DFT results

Task: estimate the GGA-PBE result for the tetragonal hafnium dioxide (1 0 0) surface (7.1 Å film).
Answer: EA 1.97 eV
Experimentally, HfO2 (phase not stated) has an electron affinity of 2.7 eV.

Task: estimate the PBE+D3(BJ) result for ReTaS4 in Pm, No. 6.
Answer: hole conductivity effective mass (directional harmonic mean) 0.739 m_e, G_VRH 45.15 GPa, E_Hill 109.3 GPa and ν_VRH 0.210

Task: estimate the r2SCAN+rVV10 result for a sheet of SnBiSbTe4 in R3m (2 layers) (remark: doubtful).
Answer: EA 4.34 eV

Task: estimate the optB88-vdW result for the GaRu3 (0001) surface in P6_3/mmc, No. 194 (8.6 Å film).
Answer: DOS near E_F (about ±0.2 eV) 1.369 states/eV per atom

Q: What does DFT-LDA give for a 2D form of SnTa2Se6 in C2/m, No. 12 (1 layer)?
A: The DOS near E_F (about ±0.2 eV) is 0.325 states/eV per atom.

Task: estimate the GGA-PBEsol result for a substitutional indium impurity at the zinc site (InZn) (site 1 of 4) in ordered ZnS0.75Se0.25 in Pm, No. 6 (6.25% In).
Answer: M_tot per cell 0.925 μB and largest single-site spin moment (m_max) 0.239 μB

Q: What does GGA-PBE give for the (010) surface of HfZrTi2O8 in Imm2 (10.1 Å film)?
A: The ionization potential (IP) is 7.11 eV.

Task: estimate the GGA-PBEsol result for ordered Al0.5In0.5As0.25Sb0.75 in Amm2, No. 38.
Answer: ρ_calc 4.994 g/cm^3, mean nearest-neighbour distance 2.627 Å, lattice constant a 4.412 Å, b 8.774 Å, cell length c 12.43 Å and mean separation ⟨d⟩ between aluminum and its 4 closest neighbors 2.632 Å

Q: What does rev-vdW-DF2 give for a 2D form of ZrSSe in P3m1, No. 156 (1 layer)?
A: The mean nearest-neighbour distance is 2.607 Å, the height difference Δz between the highest and lowest atoms is 3.036 Å and the lattice constant a is 3.717 Å.

Task: estimate the PET-OMat-S (machine-learned potential) result for a neutral copper-site vacancy (VCu) (16-fold site) in Cu5Lu in I-4m2, No. 119 (under -2% of biaxial strain in the (001) plane, 24-atom cell, Cu-rich).
Answer: E_form 1.12 eV

Task: estimate the GGA-PBE result for the SnSi2C3 (1 0 0) surface in Imm2, No. 44 (9.7 Å film).
Answer: ionization potential (IP) 5.11 eV

Q: What does DFT-LDA give for the (100) surface of B3Sb2As in Imm2 (7.2 Å film) (remark: doubtful: it includes the strain energy of another functional's geometry)?
A: The γ_surf is 1.49 J m⁻².

Task: estimate the HSEsol result for the BeNaAs (11-20) surface in P6_3/mmc, No. 194 (5.7 Å film).
Answer: ionization potential (IP) 4.94 eV

Task: estimate the r2SCAN+D4 result for the Al2Ga2SiO8 (0 0 1) surface in C2/m, No. 12 (7.5 Å film).
Answer: ionization potential (IP) 6.86 eV

Task: estimate the DFT-LDA result for a neutral tellurium-site vacancy (VTe) (site 1 of 3) in ordered ZrSe0.5Te1.5 in P3m1, No. 156 (24-atom cell).
Answer: DOS near E_F (about ±0.4 eV) 0.529 states/eV per atom

Q: What does PET-OMat-S (machine-learned potential) give for the Cu2As (0 0 1) surface in P4/nmm, No. 129 (17.8 Å film)?
A: The γ_surf is 0.63 J m⁻².